Simulation summary

HSE06 ΔSCF on r2SCAN+rVV10 geometries predicts that a C atom (bonded to 3 H and O) of intact adsorbed Hf(MeCp)2Me(OMe) on ZrO2(-111) (monoclinic, hydroxylated, bridging OH at 4.5 nm⁻²) (surface coverage 0.75 nm⁻²) (remark: its lab check passed, but had no case like this) has a C 1s core-level binding energy (CLBE, from the surface's pre-adsorption vacuum level, aligned to one measured peak) of 290.76 eV.

r2SCAN ΔSCF on r2SCAN+rVV10 geometries predicts that a C atom (in C2H6N; bonded to 3 H and N; one of 2 alike) of the adsorbed product of the step Hf(NMe2)4 → Hf(NMe2)3* + NMe2* on bare Ta(110) (coverage 0.81 per nm²) (remark: its lab check passed, but had no case like this; the product may have lower forms) has a C 1s binding energy (referenced to the Fermi level, calibrated to one measured line) of 285.48 eV.